{"compound": "Pb5SnS5Se", "space_group": "#6", "system": "neutral Se on the S site (site 5 of 5), 24-atom cell, from the pure elements", "method": "PET-OMAD-S (machine-learned potential)", "defect formation energy [eV]": 0.06}
{"compound": "Ta3Nb4Fe", "space_group": "#123", "system": "neutral Nb-site vacancy (8-fold site), 32-atom cell, from the pure elements", "method": "r2SCAN meta-GGA", "defect formation energy [eV]": 3.24}
{"compound": "PtTa2Se6", "system": "neutral Ta-site vacancy in a sheet, 27-atom cell, from the pure elements", "method": "DFT (PBEsol)", "defect formation energy [eV]": 5.09}
{"compound": "ordered Mg0.5Zn0.5O", "space_group": "#113", "system": "neutral Zn on the Mg site (site 2 of 2), 32-atom cell, from the pure elements", "method": "DFT (PBEsol)", "defect formation energy [eV]": 2.29}
{"compound": "ZrWMoS6", "system": "neutral Mo-on-S antisite (next to 2 Mo and 1 W) in a sheet, 27-atom cell, from the pure elements", "method": "DFT (PBEsol)", "defect formation energy [eV]": 3.56}
{"compound": "LaTl2P2S7", "space_group": "#12", "system": "neutral P-site vacancy (next to 4 S), 24-atom cell, from the pure elements", "method": "PET-OMat-S (machine-learned potential)", "defect formation energy [eV]": 3.00}
{"compound": "Nb3Mo3Al2C4", "space_group": "#156", "system": "neutral Nb-site vacancy (site 1 of 3), 48-atom cell, from the pure elements", "method": "PET-OMat-S (machine-learned potential)", "remark": "doubtful: the cells may differ in a second way, such as a distortion that only some of them made, so their differences needn't come from the stated change", "defect formation energy [eV]": 3.41}
{"compound": "Ti3PtO", "space_group": "#140", "system": "neutral Ti-site vacancy (14-fold site), 40-atom cell, from the pure elements", "method": "SevenNet-l3i5 (machine-learned potential)", "defect formation energy [eV]": 1.12}
{"compound": "Ag5BiTe6", "space_group": "#12", "system": "neutral Te-site vacancy (site 2 of 2), 36-atom cell, from the pure elements", "method": "TM", "remark": "doubtful: it includes the strain energy of another functional's geometry", "defect formation energy [eV]": 0.94}
{"compound": "Ba8Pt3Pd2", "space_group": "#12", "system": "neutral Pd on the Pt site (site 2 of 2), 26-atom cell, from the pure elements", "method": "MS-PBEl", "remark": "doubtful: it includes the strain energy of another functional's geometry", "defect formation energy [eV]": 0.52}
{"compound": "SnGe11", "space_group": "#6", "system": "neutral Ge-site vacancy (site 5 of 11), 24-atom cell, Sn-rich", "method": "HSE06 hybrid DFT", "remark": "doubtful: it includes the strain energy of another functional's geometry", "defect formation energy [eV]": 2.93}
{"compound": "LiZrPtGa", "space_group": "#216", "system": "neutral Zr-site vacancy, 32-atom cell, from the pure elements", "method": "r2SCAN meta-GGA", "defect formation energy [eV]": 1.98}
{"compound": "In4GaAsSb4", "space_group": "#160", "system": "neutral As interstitial, 30-atom cell, from the pure elements", "method": "DFT (PBEsol)", "defect formation energy [eV]": 1.87}
{"compound": "cubic SrTiO3", "system": "neutral O-site vacancy, 40-atom cell, from the pure elements", "method": "SevenNet-0+D3(BJ) (machine-learned potential)", "defect formation energy [eV]": 5.19}
{"compound": "In7AlAs3Sb5", "space_group": "#156", "system": "neutral Sb-site vacancy (site 5 of 5), 48-atom cell, from the pure elements", "method": "r2SCAN meta-GGA", "remark": "doubtful", "defect formation energy [eV]": 2.37}
{"compound": "NiCuAl3", "space_group": "#160", "system": "neutral Cu on the Ni site, 35-atom cell, from the pure elements", "method": "N12", "remark": "doubtful: it includes the strain energy of another functional's geometry", "defect formation energy [eV]": 0.71}